DFT results

crystal & symmetry & system & theory & remark & result \\
\hline
MoNbSSe$_{3}$ & P3m1 & - & r²SCAN+D3(BJ) & - & minimum optical phonon frequency ω$_{min}$ at the Γ point (imaginary modes negative) 23.79 cm^-1 \\
SnSi$_{4}$C$_{5}$ & I$\bar{4}$ & - & r2SCAN & - & formation enthalpy -0.1 eV/atom \\
inverse Heusler CoFe$_{2}$Si & F$\bar{4}$3m & +0.75% (001) biaxial strain & PBEsol & without LO-TO splitting & highest optical phonon frequency at Γ 339 cm^-1 \\
calcium lanthanum tantalum oxide Ca$_{2}$LaTaO$_{6}$ & R$\bar{3}$ & - & r2SCAN & - & volume 14 Å^3/atom \\